First-principles data

Calculations on O at the (10-11)[1-210] symmetric tilt grain boundary of hcp Ru (area per solute atom of 0.66 nm²) with r2SCAN (remark: not checked against measurements) yield a free-surface segregation energy from an interstitial site in bulk Ru (negative if bound) (solute at its most stable site on either fracture surface) of -4.24 eV.